When magnesium- and tantalum-codoped wurtzite AlN, with 16.7% and 8.33% of cation sites occupied, respectively ((0001) growth plane, 0% biaxial strain, disorder represented by a single quasi-random Al₃₆Mg₈Ta₄N₄₈ supercell) is calculated with DFT-LDA (remark: the same calculation in r2SCAN+rVV10 missed its lab check), the in-plane optical dielectric constant (perpendicular to c) is 4.91 and the electronic dielectric constant along [0001] is 5.21. When sodium- and boron-codoped wurtzite ZnO, with 4.17% and 4.17% of cation sites occupied, respectively (cell and ions relaxed to zero stress, single Zn₄₄Na₂B₂O₄₈ SQS cell) is calculated with r2SCAN meta-GGA (remark: the same calculation in r2SCAN+rVV10 missed its lab check), the in-plane optical dielectric constant (perpendicular to c) is 4.19 and the electronic dielectric constant along [0001] is 4.24. When beryllium- and germanium-codoped wurtzite AlN, with 16.7% and 16.7% of cation sites occupied, respectively (cell and ions relaxed to zero stress, single Al₃₂Be₈Ge₈N₄₈ SQS cell) is calculated with HSE06 hybrid DFT (remark: the same calculation in r2SCAN+rVV10 missed its lab check), the in-plane optical dielectric constant (perpendicular to c) is 4.38 and the electronic dielectric constant along [0001] is 4.55. We ran r2SCAN meta-GGA on wurtzite GaN with B on 8.33% of the cation sites ((0001) film at -2% biaxial strain, one quasi-random Ga44B4N48 cell) (remark: the same calculation in r2SCAN+rVV10 missed its lab check) and found that its in-plane optical dielectric constant (perpendicular to c) is 5.22 and its electronic dielectric constant along [0001] is 5.58. We ran DFT-LDA on wurtzite GaN with Gd on 8.33% of the cation sites ((0001) film at 0% biaxial strain, one quasi-random Ga44Gd4N48 cell) (remark: the same calculation in r2SCAN+rVV10 missed its lab check) and found that its in-plane optical dielectric constant (perpendicular to c) is 5.97 and its electronic dielectric constant along [0001] is 6.12. When beryllium- and titanium-codoped wurtzite AlN, with 25% and 25% of cation sites occupied, respectively (cell and ions relaxed to zero stress, single Al₂₄Be₁₂Ti₁₂N₄₈ SQS cell) is calculated with r2SCAN meta-GGA (remark: the same calculation in r2SCAN+rVV10 missed its lab check), the in-plane optical dielectric constant (perpendicular to c) is 5.51 and the electronic dielectric constant along [0001] is 5.87. When zinc- and titanium-codoped wurtzite AlN, with 16.7% and 16.7% of cation sites occupied, respectively ((0001) growth plane, -1% biaxial strain, disorder represented by a single quasi-random Al₃₂Zn₈Ti₈N₄₈ supercell) is calculated with DFT (PBEsol) (remark: the same calculation in r2SCAN+rVV10 missed its lab check), the in-plane optical dielectric constant (perpendicular to c) is 5.79 and the electronic dielectric constant along [0001] is 6.16. We ran r2SCAN meta-GGA on beryllium- and hafnium-codoped wurtzite AlN, with 16.7% and 16.7% of cation sites occupied, respectively (cell and ions relaxed to zero stress, single Al₃₂Be₈Hf₈N₄₈ SQS cell) (remark: the same calculation in r2SCAN+rVV10 missed its lab check) and found that its in-plane optical dielectric constant (perpendicular to c) is 4.86 and its electronic dielectric constant along [0001] is 5.09.